Computed values

Within r²SCAN+rVV10, In2O6PbSn [#148] (remark: doubtful: it includes the strain energy of another functional's geometry) is found to have a formation energy from the elements of -1.72 eV/atom. Within DFT-LDA, BaCu2Ge2Y [#164] is found to have a formation energy from the elements of -0.59 eV/atom.